First-principles data

Calculations on Sr3ZnGa3Si2 [P-62m] with MACE-MPA-0 (machine-learned potential) yield an incompressibility of 41 GPa. Calculations on TaAu2Al [P63/mmc] with EAM (force field) (remark: doubtful: it relaxed to a cell whose proportions differ from the given one's by over 8%) yield an incompressibility of 107 GPa. With SevenNet-0 (machine-learned potential), we obtain for Mg2ZrTaN4 [P2/m] an incompressibility of 199 GPa. Calculations on Nb9FeRu2 [C2/m] with DFT (PBEsol) yield an incompressibility of 217 GPa.